[DFT-r2SCAN] rhombohedral NaScS2 [No. 166]: net spin moment = 0.0 Bohr magnetons per atom
[HSEsol] tetragonal TlSe: net spin moment = 0.0 Bohr magnetons per atom
[DFT-r2SCAN] Ca3Al [Pnma] (remark: the magnetic order is undecided): net spin moment = 0.2 Bohr magnetons per atom
[DFT-r2SCAN] monoclinic GeIrS [No. 14]: net spin moment = 0.0 Bohr magnetons per atom
[DFT-r2SCAN] monoclinic CaMo5O8 [No. 14]: net spin moment = 0.0 Bohr magnetons per atom
[r2SCAN+rVV10] orthorhombic Rh2Se3 [No. 60]: net spin moment = 0.0 Bohr magnetons per atom
[DFT-r2SCAN] orthorhombic Ba2Cd3Bi4 [No. 64]: net spin moment = 0.0 Bohr magnetons per atom
[DFT-r2SCAN] rhombohedral BiSbTeSe2 [No. 160]: net spin moment = 0.0 Bohr magnetons per atom